DFT results

| compound | system | theory | remark | result |
|---|---|---|---|---|
| amorphous In-Ga oxide (In:Ga = 1:5) | O atom (neighbours Ga at 1.83 Å (which has 5 O), Ga at 1.89 Å (4 O), Ga at 1.99 Å (6 O)), defect-free, quenched sample 2, 1 eV broadening, energy scale calibrated to ZnO's measured peak | LAK with a full core hole on r2SCAN geometries | such values missed their lab check; a learned potential made the glass | rising-edge energy at 0.25 Mb in the O K-edge absorption spectrum 532.68 eV; centre of gravity of the oxygen K-edge X-ray absorption spectrum over 528–548 eV 539.08 eV; O K-edge NEXAFS peak position (1st of 3) 534.5 eV; E_peak (O K-edge XAS, 2nd of 3 peaks) 539.4 eV; O K-edge XANES peak position (peak 3 of 3) 544.0 eV |
| amorphous InGaZnO4 (cooled at 3 K/ps) | O atom (of a hydroxyl; neighbours Zn at 2.10 Å (which has 4 O), In at 2.17 Å (5 O), In at 2.65 Å (6 O); H at 0.974 Å; 0.97 Å from the defect) at interstitial H (charge +1; as a hydroxyl; nearest metals Ga at 2.4 Å, Zn at 2.5 Å, In at 2.6 Å, In at 3.1 Å and Zn at 3.1 Å), 1 eV broadening, energy scale calibrated to ZnO's measured peak | LAK with a full core hole on r2SCAN geometries | such values missed their lab check; a learned potential made the glass | rising-edge energy at 0.25 Mb in the O K-edge absorption spectrum 533.45 eV; centre of gravity of the oxygen K-edge X-ray absorption spectrum over 528–548 eV 539.19 eV; O K-edge NEXAFS peak position (1st of 3) 536.0 eV; E_peak (O K-edge XAS, 2nd of 3 peaks) 539.1 eV; O K-edge XANES peak position (peak 3 of 3) 546.7 eV |
| In-Ga-Zn oxide (amorphous, 1:2:1 metal atomic ratio) | O atom (neighbours Ga at 1.84 Å (which has 5 O), Ga at 1.86 Å (4 O), In at 2.15 Å (5 O)), defect-free, quenched sample 6, 1 eV broadening, energy scale calibrated to ZnO's measured peak | LAK with a full core hole on r2SCAN geometries | such values missed their lab check; a learned potential made the glass | rising-edge energy at 0.25 Mb in the O K-edge absorption spectrum 532.55 eV; centre of gravity of the oxygen K-edge X-ray absorption spectrum over 528–548 eV 538.56 eV; O K-edge NEXAFS peak position (1st of 3) 534.3 eV; E_peak (O K-edge XAS, 2nd of 3 peaks) 536.2 eV; O K-edge XANES peak position (peak 3 of 3) 547.2 eV |
| In-Ga-Zn oxide (amorphous, 5:1:3 metal atomic ratio) | O atom (of a hydroxyl; neighbours In at 2.12 Å (which has 5 O), In at 2.25 Å (6 O), In at 2.44 Å (6 O); H at 1.042 Å; 1.04 Å from the defect) at interstitial H (charge +1; as a hydroxyl; nearest metals In at 2.6 Å, In at 2.6 Å, In at 2.7 Å, In at 2.7 Å and In at 2.8 Å), 1 eV broadening, energy scale calibrated to ZnO's measured peak | r2SCAN with half a core hole | such values missed their lab check; a learned potential made the glass | rising-edge energy at 0.25 Mb in the O K-edge absorption spectrum 532.26 eV; centre of gravity of the oxygen K-edge X-ray absorption spectrum over 528–548 eV 540.07 eV; O K-edge NEXAFS peak position (1st of 3) 533.6 eV; E_peak (O K-edge XAS, 2nd of 3 peaks) 537.5 eV; O K-edge XANES peak position (peak 3 of 3) 541.6 eV |
| amorphous oxide of Ga and Zn in the atomic ratio 5:1 | O atom (neighbours Ga at 1.87 Å (which has 4 O), Ga at 1.89 Å (4 O), Ga at 1.91 Å (4 O)), defect-free, quenched sample 6, 1 eV broadening, energy scale calibrated to ZnO's measured peak | r2SCAN with half a core hole | such values missed their lab check; a learned potential made the glass | rising-edge energy at 0.25 Mb in the O K-edge absorption spectrum 533.38 eV; centre of gravity of the oxygen K-edge X-ray absorption spectrum over 528–548 eV 539.23 eV; O K-edge NEXAFS peak position (1st of 2) 537.7 eV; E_peak (O K-edge XAS, 2nd of 2 peaks) 541.6 eV |
| amorphous oxide of In and Zn in the atomic ratio 1:2 | O atom (neighbours Zn at 2.02 Å (which has 4 O), Zn at 2.06 Å (4 O), Zn at 2.09 Å (4 O), In at 2.12 Å (5 O); 2.34 Å from the defect) at an O vacancy (charge +2; the missing O was bonded to 3 In and 2 Zn; nearest metals Zn at 2.2 Å, In at 2.4 Å, In at 2.4 Å, Zn at 2.4 Å and In at 2.6 Å), 1 eV broadening, energy scale calibrated to ZnO's measured peak | r2SCAN with half a core hole | such values missed their lab check; a learned potential made the glass | rising-edge energy at 0.25 Mb in the O K-edge absorption spectrum 531.45 eV; centre of gravity of the oxygen K-edge X-ray absorption spectrum over 528–548 eV 538.62 eV; O K-edge NEXAFS peak position (1st of 3) 534.0 eV; E_peak (O K-edge XAS, 2nd of 3 peaks) 538.1 eV; O K-edge XANES peak position (peak 3 of 3) 544.4 eV |
| amorphous oxide of In and Zn in the atomic ratio 2:1 | O atom (neighbours Zn at 1.90 Å (which has 5 O), In at 2.09 Å (5 O), In at 2.13 Å (6 O), In at 2.25 Å (6 O)), defect-free, quenched sample 6, 1 eV broadening, energy scale calibrated to ZnO's measured peak | LAK with a full core hole on r2SCAN geometries | such values missed their lab check; a learned potential made the glass | rising-edge energy at 0.25 Mb in the O K-edge absorption spectrum 531.92 eV; centre of gravity of the oxygen K-edge X-ray absorption spectrum over 528–548 eV 538.55 eV; O K-edge NEXAFS peak position (1st of 2) 533.5 eV; E_peak (O K-edge XAS, 2nd of 2 peaks) 538.3 eV |
| amorphous oxide of In and Zn in the atomic ratio 1:5 | O atom (of a hydroxyl; neighbours Zn at 2.04 Å (which has 4 O), Zn at 2.05 Å (4 O), In at 2.14 Å (5 O); H at 0.979 Å; 0.98 Å from the defect) at interstitial H (charge +1; as a hydroxyl; nearest metals In at 2.5 Å, Zn at 2.5 Å, Zn at 2.6 Å, Zn at 2.8 Å and Zn at 2.8 Å), 1 eV broadening, energy scale calibrated to ZnO's measured peak | LAK with a full core hole on r2SCAN geometries | such values missed their lab check; a learned potential made the glass; includes a lasting rearrangement of the glass | rising-edge energy at 0.25 Mb in the O K-edge absorption spectrum 533.68 eV; centre of gravity of the oxygen K-edge X-ray absorption spectrum over 528–548 eV 539.59 eV; O K-edge NEXAFS peak position (1st of 2) 536.0 eV; E_peak (O K-edge XAS, 2nd of 2 peaks) 538.6 eV |
| amorphous In-Ga-Zn oxide (In:Ga:Zn = 1:4:1) | O atom (neighbours Ga at 1.89 Å (which has 5 O), Zn at 1.96 Å (4 O), In at 2.07 Å (5 O)), defect-free, quenched sample 3, 1 eV broadening, energy scale calibrated to ZnO's measured peak | r2SCAN with half a core hole | such values missed their lab check; a learned potential made the glass | rising-edge energy at 0.25 Mb in the O K-edge absorption spectrum 531.37 eV; centre of gravity of the oxygen K-edge X-ray absorption spectrum over 528–548 eV 538.98 eV; O K-edge NEXAFS peak position (1st of 3) 534.6 eV; E_peak (O K-edge XAS, 2nd of 3 peaks) 538.7 eV; O K-edge XANES peak position (peak 3 of 3) 543.5 eV |
| In-Ga-Zn oxide (amorphous, 3:2:1 metal atomic ratio) | O atom (of a hydroxyl; neighbours In at 2.16 Å (which has 6 O), In at 2.30 Å (5 O), In at 2.37 Å (6 O); H at 0.979 Å; 0.98 Å from the defect) at interstitial H (charge +1; as a hydroxyl; nearest metals In at 2.5 Å, In at 2.5 Å, In at 2.6 Å, In at 3.1 Å and Ga at 3.3 Å), 1 eV broadening, energy scale calibrated to ZnO's measured peak | r2SCAN with half a core hole | such values missed their lab check; a learned potential made the glass | rising-edge energy at 0.25 Mb in the O K-edge absorption spectrum 533.23 eV; centre of gravity of the oxygen K-edge X-ray absorption spectrum over 528–548 eV 539.85 eV; O K-edge NEXAFS peak position (1st of 2) 535.2 eV; E_peak (O K-edge XAS, 2nd of 2 peaks) 539.5 eV |
| In-Ga-Zn oxide (amorphous, 1:1:4 metal atomic ratio) | O atom (of those within 4 Å) whose 1s level changes most at an O vacancy (charge 0) | LAK with a full core hole on r2SCAN geometries | such values missed their lab check; a learned potential made the glass; some sites may ionize in a larger cell; some sites include a lasting rearrangement of the glass | O K-edge XAS onset energy averaged over 25 sites (at a cross section of 0.25 Mb, broadened by 1 eV, aligned to the experimental ZnO peak) 531.80 eV; lowest site-resolved O K-edge NEXAFS onset (25 sites, threshold of 0.25 Mb, spectra broadened by 1 eV and calibrated to the experimental peak of ZnO) 531.18 eV; maximum O K-edge absorption onset over 25 sites (cross-section threshold 0.25 Mb, 1 eV broadening, calibrated to the measured ZnO peak) 532.66 eV; O K-edge onset std. dev. (1σ, 25 sites) 0.39 eV; site-averaged oxygen K-edge X-ray absorption onset for the 5 atoms bound to 1 gallium and 3 zinc (taken at 0.25 Mb after 1 eV broadening and calibration to the experimental peak of ZnO) 532.17 eV; site-averaged oxygen K-edge X-ray absorption onset for the 3 atoms bound to 2 indium and 2 zinc (taken at 0.25 Mb after 1 eV broadening and calibration to the experimental peak of ZnO) 531.52 eV |
| amorphous Ga-Zn oxide (Ga:Zn = 1:2) | mean spectrum of 8 random O atoms, defect-free, quenched sample 7, 1 eV broadening, energy scale calibrated to ZnO's measured peak | r2SCAN with half a core hole | such values missed their lab check; a learned potential made the glass | rising-edge energy at 0.25 Mb in the O K-edge absorption spectrum 532.34 eV; centre of gravity of the oxygen K-edge X-ray absorption spectrum over 528–548 eV 539.01 eV; oxygen K-shell absorption peak energy Ep (only peak) 537.1 eV |